{"formula": "corundum (alumina)", "case": "Si dopant on an Al site adjacent to a H interstitial, total spin moment of 0 μB in the 0 charge state and 1 μB in the -1 charge state", "xc": "DFT (r2SCAN)", "remark": "such values missed their lab check", "Franck–Condon shift d_FC in charge state 0, from the geometry of charge state -1 [eV]": 1.71, "Huang–Rhys factor in charge state 0, starting from the geometry of charge state -1": 23, "energy of the effective phonon mode at charge 0, 1D configuration coordinate for the 0/-1 transition [meV]": 67, "energy of the effective phonon mode at charge -1, 1D configuration coordinate for the 0/-1 transition [meV]": 66, "full width at half maximum of the emission band at 0 K for hole capture at charge -1 [eV]": 0.81}
{"formula": "zinc-blende SiGe", "case": "Au dopant on a Si site, chemically ordered alloy, most stable configuration at every charge state", "xc": "hybrid DFT (HSE06)", "remark": "the spin is unsure; not checked against measurements", "trap level E_t − E_v (−1/0) [eV]": 0.48, "pressure coefficient of ε(0/-1) − E_V [meV/GPa]": -1, "∂(E_CBM − ε(0/-1))/∂P [meV/GPa]": -17}
{"formula": "aluminum nitride", "case": "Ca dopant on an Al site adjacent to a Hf dopant on an Al site, charge -1, spin 1/2, about C1 symmetry, nucleus: Al with 4 N at 1.80 to 1.91 Å, 5.44 Å from the atom with the most spin", "xc": "PBEsol on HSE06 geometries", "²⁷Al C_Q [MHz]": -5.81, "net spin within the atom's Voronoi cell [electrons]": 0.008}
{"formula": "niobium trialuminide", "sg": "I4/mmm", "case": "Ru diffusion by exchange with a vacancy, initial Ru substitution on the Al sublattice with an Al vacancy, most stable pair places Ru on a Nb site, chemical-potential bounds set by the pure elements or zero vacancy formation energy, no other compounds considered", "xc": "optB86b-vdW on r2SCAN geometries", "remark": "the same calculation in r2SCAN missed its lab check; diffusion in real samples may be far faster", "Q with thermal equilibrium vacancies (Nb-rich limit) [eV]": 2.72, "Q with thermal equilibrium vacancies (Al-rich limit) [eV]": 3.28}